First-principles data

1. GaGeBi$_{2}$ in Pm, no. 6: r2SCAN+rVV10 enthalpy of formation 0.05 eV/atom
2. barium strontium oxide Ba$_{3}$SrO$_{3}$ in Pmmn, no. 59: r2SCAN enthalpy of formation -2.38 eV/atom
3. Mg3TcRuIn5 in Cmcm, no spin: r2SCAN enthalpy of formation -0.13 eV/atom
4. BaFe$_{2}$O$_{3}$(OH)$_{2}$·9H$_{2}$O in P$\bar{1}$, no. 2: HSE06+D3 enthalpy of formation -1.28 eV/atom